First-principles data

Q: What does MACE-MPA-0 (machine-learned potential) give for MgFeNi2C [P4/mmm, No. 123] (-1% [100] uniaxial strain)?
A: The energy difference ΔE with respect to the unstrained lattice is 0.857 meV per atom and the uniaxial stress (tension positive) is -2.517 GPa.

Task: estimate the r2SCAN result for Rb2PdAsP [P21/m, No. 11] (+2.4% equibiaxial strain in (001), other strain components zero).
Answer: energy difference ΔE with respect to the unstrained lattice 4.874 meV per atom and mean biaxial stress (tension positive) 1.018 GPa

Task: estimate the BEEF-vdW result for SrCO3 [R3m] (-1.5% uniaxial strain along [0001]).
Answer: energy difference ΔE with respect to the unstrained lattice 0.604 meV per atom and uniaxial stress (tension positive) -0.628 GPa

Task: estimate the r2SCAN result for MgZnO2 [Pmn21] (-0.8% biaxial strain in the (001) plane).
Answer: energy difference ΔE with respect to the unstrained lattice 0.960 meV per atom and mean biaxial stress (tension positive) -1.091 GPa

Q: What does PET-MAD-S 1.6 (machine-learned potential) give for Y6MoO12 [R-3, No. 148] (-3% [11-20] uniaxial strain)?
A: The energy difference ΔE with respect to the unstrained lattice is 6.616 meV per atom and the uniaxial stress (tension positive) is -5.238 GPa.

Q: What does optB88-vdW give for Li2TlAsI6 [R-3, No. 148] (under uniaxial strain of +2% in the [0001] direction, other dimensions fixed)?
A: The energy difference ΔE with respect to the unstrained lattice is 0.654 meV per atom and the uniaxial stress (tension positive) is 0.272 GPa.

Task: estimate the OFR2 result for Al3B2P3As2 [R3m, No. 160] (-1.5% isotropic strain within the (0001) plane).
Answer: energy difference ΔE with respect to the unstrained lattice 5.374 meV per atom and mean biaxial stress (tension positive) -3.159 GPa

Q: What does r2SCAN give for Cd4Hg2STe5 [P3m1, No. 156] (-2% isotropic strain within the (0001) plane)?
A: The energy difference ΔE with respect to the unstrained lattice is 6.062 meV per atom and the mean biaxial stress (tension positive) is -1.488 GPa.

Task: estimate the SevenNet-l3i5 (machine-learned potential) result for MoPt [Pmma, No. 51] (-2.4% isotropic strain within the (010) plane).
Answer: energy difference ΔE with respect to the unstrained lattice 23.58 meV per atom and mean biaxial stress (tension positive) -9.888 GPa

Q: What does r2SCAN give for Li3SbS4 [P-43m, No. 215] (-0.5% isotropic strain within the (001) plane)?
A: The energy difference ΔE with respect to the unstrained lattice is 0.139 meV per atom and the mean biaxial stress (tension positive) is -0.208 GPa.

Task: estimate the PBEsol result for AlBAs2 [P-4m2, No. 115] (-3% isotropic strain within the (100) plane).
Answer: energy difference ΔE with respect to the unstrained lattice 23.00 meV per atom and mean biaxial stress (tension positive) -6.675 GPa

Q: What does PBEsol give for ordered Cs2CaTe1.5S0.5 [Cm, No. 8] (strained +3% in shear between [001] and [010])?
A: The energy difference ΔE with respect to the unstrained lattice is 0.163 meV per atom and the τ_shear is 0.092 GPa.

Task: estimate the r2SCAN result for Ba3Lu4O9 [R32, No. 155] (-2% isotropic strain within the (0001) plane) (remark: doubtful: two programs disagree under PBEsol).
Answer: energy difference ΔE with respect to the unstrained lattice 11.11 meV per atom

Q: What does PBEsol give for ordered In0.25Al0.75P0.5Sb0.5 [Cm, No. 8] (-1% isotropic strain within the (001) plane)?
A: The energy difference ΔE with respect to the unstrained lattice is 1.755 meV per atom and the mean biaxial stress (tension positive) is -1.109 GPa.

Task: estimate the PBEsol result for gamma-TaNO (-2.4% isotropic strain within the (100) plane).
Answer: energy difference ΔE with respect to the unstrained lattice 16.96 meV per atom and mean biaxial stress (tension positive) -8.381 GPa

Q: What does PET-OMAD-S (machine-learned potential) give for ordered Cd0.25Zn0.75S0.75Te0.25 [Cm, No. 8] (+1.5% [100] uniaxial strain)?
A: The energy difference ΔE with respect to the unstrained lattice is 1.141 meV per atom and the uniaxial stress (tension positive) is 1.086 GPa.

Task: estimate the MACE-MPA-0 (machine-learned potential) result for Ru (-1.5% [0001] uniaxial strain).
Answer: energy difference ΔE with respect to the unstrained lattice 5.602 meV per atom and uniaxial stress (tension positive) -8.667 GPa

Q: What does PBEsol give for wurtzite ZnTe [P63mc] (+2.25% shear strain between [1-100] and [11-20])?
A: The energy difference ΔE with respect to the unstrained lattice is 1.031 meV per atom and the τ_shear is 0.530 GPa.

Task: estimate the r2SCAN result for wurtzite MgSe [P63mc] (+1.5% uniaxial strain along [1-100]).
Answer: energy difference ΔE with respect to the unstrained lattice 0.893 meV per atom and uniaxial stress (tension positive) 0.746 GPa

Q: What does r2SCAN give for InGa3PSb3 [P3m1] (+2% uniaxial strain along [0001])?
A: The energy difference ΔE with respect to the unstrained lattice is 3.962 meV per atom and the uniaxial stress (tension positive) is 2.244 GPa.

Q: What does LDA give for K2Te [Fm-3m, No. 225] (+4.5% [001] uniaxial strain)?
A: The energy difference ΔE with respect to the unstrained lattice is 4.604 meV per atom and the uniaxial stress (tension positive) is 0.924 GPa.

Q: What does rev-vdW-DF2 give for Sb2S2Te [R-3m] (-0.75% biaxial strain in the (0001) plane)?
A: The energy difference ΔE with respect to the unstrained lattice is 0.954 meV per atom and the mean biaxial stress (tension positive) is -0.662 GPa.

Task: estimate the optB88-vdW result for ilmenite-type LiNbO3 [R-3, No. 148] (+2% isotropic strain within the (11-20) plane).
Answer: energy difference ΔE with respect to the unstrained lattice 4.012 meV per atom and mean biaxial stress (tension positive) 2.741 GPa

Q: What does r2SCAN give for zinc-blende SiGe [F-43m] (+0.5% biaxial strain in the (111) plane)?
A: The energy difference ΔE with respect to the unstrained lattice is 0.616 meV per atom and the mean biaxial stress (tension positive) is 1.031 GPa.